formula & functional & remark & defect segregation energy, E$_{seg}$, from the IrAl bulk to the boundary (negative for attraction) [eV] \\
\hline
diffusion of the pair of substitutional P and a vacancy on Al sites along the Σ5 (310)[001] symmetric tilt grain boundary in CsCl-type IrAl & PBEsol & not checked against measurements & -1.54 \\